Calculated properties

compound & space group & system & theory & formation energy from the elements [eV/atom] \\
\hline
La47MgNi15N & Cm & - & DFT-r2SCAN & -0.2 \\
VO$_2$F·H$_2$O & Pc, no. 7 & - & r2SCAN+rVV10 & -2.0 \\
MnNi$_8$Zn$_3$N$_3$ & Pmmm, no. 47 & - & DFT-r2SCAN & -0.2 \\
CsTa₆Si₆N₁₅F & P6̄, no. 174 & - & DFT-r2SCAN & -1.3 \\
Li$_2$NbF$_6$ & P$\bar{3}$1m, no. 162 & - & DFT-r2SCAN & -3.3 \\
Ca$_4$Sc$_7$HfZr$_4$AsS$_{23}$ & P1, no. 1 & - & r2SCAN+rVV10 & -2.1 \\
La$_3$ScSe & P4/nmm, no. 129 & spin-unpolarized & r2SCAN+rVV10 & -0.8 \\
La4SeSI4 & R-3m & - & r2SCAN+D4 & -2.0 \\
cubic perovskite SrCoO3 & Pm-3m & - & DFT-r2SCAN & -1.9 \\
Hf$_2$Zr$_5$B$_4$N$_4$ & R3m, no. 160 & spin-unpolarized & DFT-r2SCAN & -1.5 \\
K$_4$MgI$_6$ & R$\bar{3}$c, no. 167 & - & r2SCAN+rVV10 & -1.6 \\
Cu$_3$Ta$_4$O$_{12}$ & Im$\bar{3}$, no. 204 & - & DFT-r2SCAN & -2.4 \\
KZr$_3$O$_2$N$_2$ & P6$_3$mc, no. 186 & - & DFT-PBEsol & -2.2 \\
Hf$_3$Ru$_2$Ga$_2$ & I4/mmm, no. 139 & - & DFT-r2SCAN & -0.5 \\
MgPt$_5$Ag$_2$ & P4/mmm, no. 123 & - & DFT-r2SCAN & -0.3 \\
W$_2$Be$_3$Si & P6$_3$/mmc, no. 194 & - & SCAN & -0.3 \\
Ba$_8$As$_2$Se$_5$ & I4/mmm, no. 139 & - & HSE06+D3 & -1.9 \\
CsNb$_6$W$_3$Si$_{18}$N$_{36}$ & P$\bar{6}$m2, no. 187 & - & DFT-r2SCAN & -1.2 \\
Li$_2$Ca$_{11}$Mg$_{21}$Pd$_2$O$_{36}$ & Cm, no. 8 & - & PBE0 & -2.6 \\
BAs & P6$_3$mc, no. 186 & - & HSE06+D3 & -0.1 \\
BaLaHOF$_2$ & P4mm, no. 99 & - & r2SCAN+rVV10 & -3.3 \\
AlNb$_7$V$_7$AsO$_{32}$ & P1, no. 1 & - & r2SCAN+U & -2.7 \\
Cs$_{12}$Ag$_5$CuGeTa$_5$Te$_5$S$_{19}$ & P1, no. 1 & - & r2SCAN+rVV10 & -1.1 \\
V$_4$HgC$_2$ & P$\bar{3}$m1, no. 164 & - & DFT-r2SCAN & -0.4 \\